| Compound | Symmetry | System | Functional | Result |
|---|---|---|---|---|
| TaNbP2 | Pc, monoclinic | -2% biaxial strain in the (001) plane | DFT (PBEsol) | strain energy 16.37 meV/atom; average in-plane normal stress (+ tensile, − compressive) -8.690 GPa |
| hafnium titanate | P21212, orthorhombic | -2% biaxial strain in the (001) plane | PET-OMat-S (machine-learned potential) | strain energy 9.423 meV/atom; average in-plane normal stress (+ tensile, − compressive) -6.559 GPa |
| CdZnSnO4 | Imma, orthorhombic | -3% uniaxial strain along [100] | MACE-MPA-0 (machine-learned potential) | strain energy 4.048 meV/atom; uniaxial stress (tension positive) -3.246 GPa |
| Ga6PN5 | P31m, trigonal | +1.5% biaxial strain in the (0001) plane, other dimensions held | MACE-MPA-0 (machine-learned potential) | strain energy 4.957 meV/atom; average in-plane normal stress (+ tensile, − compressive) 3.897 GPa |